Calculated properties

Formula & Symmetry & System & Functional & Result \\
\hline
CoCu & C2 & - & PBEsol & mean distance from the Co site to its 12 nearest neighbours 2.484 Å \\
BaMg$_{2}$Cd$_{3}$ & P4/mmm & on the lattice of BaMg2Au3 & HSE06 & theoretical band gap 0.00 eV \\
ZrNbGa$_{4}$ & P6/mmm & - & r²SCAN & density of states within about 0.2 eV of the Fermi level 0.896 states/eV per atom \\
atokite (Pd$_{3}$Sn) & - & - & PET-OMat-S (machine-learned potential) & longitudinal speed of sound in a polycrystal 4.473 km/s; transverse speed of sound in a polycrystal 2.258 km/s; elastic Debye temperature 296.2 K \\